## porous methylated silica glass (SiCOH) containing two CH3 groups per three Si (modeled by Si27C18O45H54), reaction Si-CH3 + H2S → Si-SH + CH4 of one molecule with one Si-CH3 bond, at one 1.84 Å bond picked for a low product, with the attacked Si bonded to 3 O and 1 C, and the leaving C to 3 H and 1 Si at angles of 109°, 111° and 113° to the bond, before the molecule comes
r²SCAN+rVV10 results
remark: the glass is a bond-switching model
q_Bader(attacked Si): 3.15 e
AIM charge on the departing carbon atom: -0.76 e

## gaseous LuH3, name: lutetium trihydride
binary-encounter-Bethe (BEB) theory on G0W0 levels//ωB97X-D3(BJ) results
remark: not checked against measurements
total electron ionization cross section at 10 eV: 0.0630 Å²
total electron ionization cross section at 12 eV: 0.775 Å²
total electron ionization cross section at 15 eV: 1.99 Å²
total electron ionization cross section at 20 eV: 3.53 Å²
total electron ionization cross section at 30 eV: 5.23 Å²
total electron ionization cross section at 50 eV: 6.32 Å²

## amorphous oxide of In and Zn in the atomic ratio 1:2, Zn atom (bonded to 4 O; 2.49 Å from the defect) at an O vacancy with one H 4.2 Å away (charge -1; as H on metal; the missing O was bonded to 2 In and 2 Zn; the metals nearest to the vacant site are In at 1.6 Å, Zn at 2.0 Å, Zn at 2.5 Å, In at 3.1 Å and Zn at 3.3 Å)
LAK on r²SCAN geometries results
remark: such values missed their lab check; a learned potential made the glass; it may ionize in a larger cell; metals trap two of the electrons, and in HSE06 such forms are almost never as stable as charge +1
⁶⁷Zn C_Q: 20.9 MHz

## hydroxylated α-cristobalite SiO2(101) (single silanols, 4.9 OH/nm²), band of the Si-O stretch of OH bonded to Hf and Si (one mode per cell) at the reacting site after the step O-HfI3* + H2O → O-HfI2(OH)* + HI (earlier: HfI4 binds at O-H and loses I as HI), slab model with a cell area of 1.6 nm²
DFT-PBEsol results
remark: not checked against measurements; the product may have lower forms; less sure, as it couples to atoms that were held
integrated IR absorption intensity per cell, polarised along the surface normal: 40 km/mol

## dissociation of adsorbed SiH3N(CH3)2 into adsorbed SiH2N(CH3)2 and H on the Br-covered, Si-terminated NbSi2(10-12) surface (6.5 Br nm⁻²), periodic surface cell of 1.53 square nanometres
r²SCAN+rVV10//rev-vdW-DF2 results
remark: the same calculation in rev-vdW-DF2 missed its lab check on clean surfaces' barriers; the surface itself rearranges; the layer rearranges into a higher form than its reference, and a lower one may exist; getting through the layer probably has a higher barrier
forward barrier Ea,fwd, referenced to the adsorbed reactant: 0.52 eV
Ea,app (from the gas-phase reactant): 0.11 eV

## rutile GeO2 in P42/mnm, gold atom occupying a germanium lattice site
DFT-HSE06 results
remark: this charge state isn't settled
d_min(Au–O), q = +1: 1.95 Å
off-center distance of the Au dopant, charge state +1: 0.00 Å
d_min(Au–O), q = 0: 1.96 Å
off-center distance of the Au dopant, charge state 0: 0.00 Å
d_min(Au–O), q = -1: 2.06 Å
off-center distance of the Au dopant, charge state -1: 0.00 Å

## NiAl in Pm-3m, chlorine atoms randomly occupying nickel lattice sites, concentration 6% on the nickel sublattice, 2.8 per 100 sites overall, frozen ions, orientationally averaged
PBEsol + Kubo-Greenwood results
ρ0: 45.4 μΩ·cm
concentration-normalised residual resistivity of the defects: 16 μΩ cm per % of sites

## bare Cu(100), ordered monolayer of the thiol C6H5F9S (R-SH → RS* + ½ H2, R = 1H,1H,2H,2H-perfluorohexyl), 3.16 molecules per nm², 1 per cell
optB88-vdW on rev-vdW-DF2 geometries results
remark: this kind of calculation missed its lab check; without the metal adatoms that real thiolates bind; such changes were mostly too negative; noisy by about 0.05 eV
coating-induced work function change: 0.11 eV

## solid W(C8H10O2)(CO)3 (C8H10O2 has SMILES COc1cccc(OC)c1), molecular crystal, space group Pnma, 8 formula units per primitive cell, hypothetical packing copied from the Cr analogue
rev-vdW-DF2 results
mean W-C bond length: 2.257 Å
shortest non-bonded O...H distance between molecules: 2.22 Å
shortest non-bonded C...H distance between molecules: 2.61 Å
shortest intermolecular C···C distance: 3.24 Å
shortest non-bonded W...C distance between molecules: 4.19 Å

## the gas-phase ligand exchange YCp3 + AlH3 → YHCp2 + AlH2Cp
ωB97X-D3(BJ) results
ΔS_rxn at 298 K and 1 bar: 79.0 J/(mol K)
zero-point energy difference (products minus reactants): -3.3 kJ mol⁻¹

## Ge dangling bond with two Ge and one Si back-bond near the SiO2/Si0.25Ge0.75(001) interface, the Si0.25Ge0.75 relaxed, 0.5 Å into the Si0.25Ge0.75 from interface 2, total charge -1, reaction: Ge-H + H in a bond of the channel → bare Ge + H2
DFT-r2SCAN results
remark: one path at one site in one model; the bonds that change differ from those named; the products have a lower arrangement; the same calculation in HSE06 missed its lab check
reverse barrier: 0.28 eV
EFS − EIS: 0.74 eV

## zinc-blende GaP in F-43m, pair made of a tellurium atom occupying a phosphorus lattice site and a silicon atom occupying a gallium lattice site, charge +1, spin 1/2, about C3v symmetry, nucleus: Te with 3 Ga at 2.64 Å and 1 Si at 2.87 Å, part of the defect, 2.87 Å from the atom with the most spin
r²SCAN on HSE06 geometries results
remark: this charge is never the stable one
net spin within the atom's Voronoi cell: 0.033 electrons

## 4H-SiC in P63mc, Mg on Si's site next to interstitial C, 4H polytype, charge +1, Cs symmetry, local vibrational mode: the 2nd highest of 8
PBEsol at r²SCAN's lattice results
remark: may lie within the host's longitudinal optical band
harmonic vibrational frequency: 971 1/cm

## Pt on Si's site near the interface of SiO2 on Si(001) (model 3), z = 3.4 Å into Si, with z = 0 at interface 1
DFT-HSE06 results
remark: one site in one model; shallow levels aren't counted
thermodynamically stable charge state with the Fermi level at the Si valence band maximum: 0.00 e
q(EF = EC), Si: -1 e

## amorphous In-Ga-Zn oxide (In:Ga:Zn = 1:3:6), Zn atom (bonded to 5 O; to 4 O without the defect; 3.13 Å from the defect) at an O vacancy (charge +2; the missing O was bonded to 1 In and 3 Zn; nearest metals Zn at 2.2 Å, Zn at 2.2 Å, Zn at 2.3 Å, In at 2.4 Å and Zn at 3.0 Å)
DFT-r2SCAN results
remark: not checked against measurements; a learned potential made the glass; includes a lasting rearrangement of the glass; without the cell's charged background, about 0.2 eV higher per unit of positive charge; with the core hole its sign may differ
Zn 1s binding energy shift without final-state effects, relative to the Zn average in the defect-free film: -0.03 eV
initial-state Zn 1s core-level shift (CLS) from the same atom's binding energy in the pristine structure: -0.17 eV

## clean GaN(10-10) slab, F atom (bonded to Ga of the surface) of the adsorbed product of the step WF6 → WF5* + F*, surface coverage 1.01 nm⁻²
HSE06 ΔSCF on r²SCAN+rVV10 geometries results
remark: its lab check passed, but had no case like this; the product may have lower forms
F 1s core-level binding energy (CLBE, from the surface's pre-adsorption vacuum level, aligned to one measured peak): 688.69 eV

## reaction Rh(CH2CHCHCH2)(Cp)* → Rh(Cp)* + CH2CHCHCH2* on Rh(111) precovered with 10.2 O per nm², periodic surface cell of 1.57 square nanometres
harmonic transition-state theory on RPBE//rev-vdW-DF2 results
remark: an adsorbate's ring lies on the surface, and has nearly left its metal; DFT didn't follow the whole path; may be too fast, as any rise to the separated fragments isn't counted; the reactant is unbound in this method, so this means little
log₁₀ of the forward rate constant kf (s⁻¹) at 200 °C: 13.0
log₁₀ of the forward rate constant kf (s⁻¹) at 300 °C: 13.1
log₁₀ of the forward rate constant kf (s⁻¹) at 400 °C: 13.1

## bimolecular gas-phase exchange W(CH3)3Br2 + Al(CH3)3 → W(CH3)4Br + Al(CH3)2Br
ωB97M-V//ωB97X-D3(BJ) results
remark: not checked against measurements; strong spin-orbit coupling is left out
heat of reaction ΔH at 298 K: -9.3 kJ mol⁻¹
Gibbs free energy of reaction at 100 °C and 1 bar: -11.1 kJ mol⁻¹
Gibbs free energy of reaction at 200 °C and 1 bar: -12.5 kJ mol⁻¹
Gibbs free energy of reaction at 300 °C and 1 bar: -14.1 kJ mol⁻¹
Gibbs free energy of reaction at 400 °C and 1 bar: -15.7 kJ mol⁻¹

## [Bi(C10H12N2O8)(H2O)2]⁻ in aqueous solution, dodecahedral, singlet, ligand bound by 2 amine N and 4 carboxyl O; ligand, in any protonation state: ethylenediaminetetraacetate
ωB97M-V/SMD//B3LYP-D4 with 12 explicit outer waters results
net intrinsic atomic orbital charge of the outer-sphere water molecules: -0.39 e

## β-Si3N4, pair made of an oxygen atom occupying a nitrogen lattice site and a boron atom occupying a silicon lattice site, at the N site with 3 Si neighbors (average distance 1.74 Å), spin moment 1 μB in the -1 charge state and 0 μB in the -2 charge state, with the -2 charge state in a metastable structure
HISS results
remark: one charge is never the lowest (negative U); the pair isn't bound at some charges
configuration coordinate displacement ΔQ for the -1/-2 transition: 1.92 amu^½ Å
largest single-atom relaxation between charge states -1 and -2: 0.21 Å

## vacancy-compensated Y-doped HfO2 in the antipolar Pbca structure, 12.5% Y on cation sites, 3.12% V_O on O sites, epitaxially strained to the (111) plane of the polar phase at 0% biaxial strain, in its own lowest-energy orientation, single Hf28Y4O62 SQS
DFT (LDA) results
remark: not checked against measurements
shortest cell edge in the pseudocubic setting: 5.001 Å
intermediate-length cell edge in the pseudocubic setting: 5.067 Å
longest pseudocubic axis: 5.173 Å

## Ta at the (221)[1-10] Σ9 STGB of fcc Ir, solute concentration per unit boundary area: 1.13 nm⁻²
DFT-r2SCAN results
remark: this method missed its lab check
segregation energy at the most stable site, relative to the most stable site in bulk Ir (negative = bound): -0.27 eV

## a-Ga2O3, Ga atom (bonded to 4 O at 1.82 to 1.88 Å), pristine, quenched model 8
HSE06 on r²SCAN geometries results
remark: such values missed their lab check; a learned potential made the glass
C_Q (e²qQ/h) of ⁷¹Ga: 12.0 MHz

## tetragonal SrTiO3 in I4/mcm, vacancy on the titanium sublattice, spin magnetic moments of 1 and 0 μB in charge states -3 and -4, respectively
DFT-HSE06 results
remark: one charge is never the lowest (negative U); depends on the cell's size; may include a distortion of the host itself; such values missed their lab check
effective phonon energy at charge -3, -3/-4 configuration coordinate: 30 meV
reorganisation energy λ for q = -4, starting at the q = -3 equilibrium geometry: 1.77 eV
Huang–Rhys factor on the q = -4 potential energy surface, starting from the q = -3 structure: 49
effective phonon energy at charge -4, -3/-4 configuration coordinate: 32 meV
PL band width W(0 K) for electron capture by the -3 state: 0.65 eV